DFT results

reaction Ru(CH2CHCHCH2)(PhEt)* → Ru(CH2CHCHCH2)* + PhEt* on Ru(0001) precovered with 7.5 H per nm², 1.59 nm² cell, PhEt: ethylbenzene; harmonic transition-state theory on rev-vdW-DF2 (remark: this method missed its lab check on clean surfaces' barriers; the barrier may be far too high, as the path may not begin at the reactant's lowest pose; may be too fast, as any rise to the separated fragments isn't counted); base-10 logarithm of the forward reaction rate constant in s⁻¹ at 200 °C: 8.4; base-10 logarithm of the forward reaction rate constant in s⁻¹ at 300 °C: 9.1; base-10 logarithm of the forward reaction rate constant in s⁻¹ at 400 °C: 9.7; log₁₀ of the reaction probability per gas-surface collision at 300 °C, without blocking by the layer: 0.0